Calculated properties

[r2SCAN+rVV10] HfU₂Na₂Te₆ [C2/m]: local magnetic moment on U = 2.69 μ_B, local magnetic moment on Hf = 0.14 μ_B
[DFT (r2SCAN)] K₂BC₃N₃ [Fdd2]: formation enthalpy = -0.29 eV per atom
[hybrid DFT (HSE06)] CaTi3(BO3)4 [C2]: maximum magnitude of the atomic-sphere moment μ(Ti) = 0.70 μ_B
[r2SCAN+U] VScNaCl₆ [P3̄1c]: ⟨μ_spin(V)⟩ including induced moments = 3 μ_B